Computed values

Calculations on an O atom (bonded to 1 In, 1 Ga and 2 Zn; 3.57 Å from the defect) at interstitial H (charge +1; as a hydroxyl; nearest metals Zn at 2.4 Å, Zn at 2.5 Å, In at 2.7 Å, Ga at 2.7 Å and Zn at 2.8 Å) in a-InGaZnO4 cooled at a rate of 3 × 10¹² K/s with r2SCAN (remark: such values missed their lab check; a learned potential made the glass; includes a lasting rearrangement of the glass) yield a C_Q (e²qQ/h) of ¹⁷O of 1.23 MHz and a quadrupolar asymmetry parameter ηQ of 0.34.